DFT results

Task: estimate the DFT (r2SCAN) result for an O vacancy holding one H in amorphous InGaZnO4 (cooled at 270 K/ps) (charge 0, with H bonded to Ga at 1.79 Å, In at 1.97 Å, and 2.45 Å from the nearest O) (remark: a learned potential made the glass).
Answer: Bader charge of H -0.49 e